formula, symmetry, theory, result
Ce2NiN2 (cerium nickel nitride), I4/mmm, r2SCAN, volume-normalised absorption cross-section of a small spherical particle in water over 400–700 nm 19 μm²/μm³; volume-normalised absorption cross-section of a small spherical particle in water over 700–1350 nm 7.4 μm²/μm³
LaNbGa intermetallic, P4/nmm, r2SCAN, G-modulus 20.7 GPa; E 54.3 GPa; Poisson coefficient 0.31; crystallographic density Dx 6.74 g/cc; incompressibility K 43.4 GPa; universal anisotropy index A^U 3.6
CeY2N3, P-3m1, r2SCAN, reflectivity for light of wavelength 450 nm 26 %; reflectivity for light of wavelength 550 nm 24 %; reflectivity for light of wavelength 633 nm 22 %; reflectivity for light of wavelength 650 nm 23 %
Rb2KIrF6 (rubidium potassium iridium fluoride), Fm-3m, r2SCAN, energy separation between the two highest valence bands 0.00 eV
Cs2MnVBr6 (cesium manganese vanadium bromide), Fm-3m, r²SCAN+U+rVV10, energy above the convex hull 47 meV atom⁻¹; crystallographic density Dx 4.63 g/cc
CsGaGeSe3, Cmcm, r²SCAN+rVV10, energy separation between the two highest valence bands 0.80 eV
MnNiZnGa intermetallic, F-43m, r2SCAN, reflectivity for light of wavelength 450 nm 47 %; reflectivity for light of wavelength 550 nm 34 %; reflectivity for light of wavelength 633 nm 41 %; reflectivity for light of wavelength 650 nm 45 %
Ag2Au6Zn, P42/mnm, r2SCAN, shortest Au–Zn distance 2.76 Å; shortest Ag–Au distance 2.84 Å